Crystal	Symmetry	Functional	Remark	ΔHf [eV atom⁻¹]
monoclinic Mg2CdGe3O6	Cm, No. 8	DFT (PBE)	doubtful: it includes the strain energy of another functional's geometry	-1.54
orthorhombic Fe2CoPtNi4	Pmm2, No. 25	PET-OMat-S (machine-learned potential)	-	-0.11
In5AlP6	Cm	r2SCAN meta-GGA	-	-0.43
tetragonal BaPbSn2O6	P4/mmm, No. 123	MACE-MPA-0 (machine-learned potential)	-	-1.91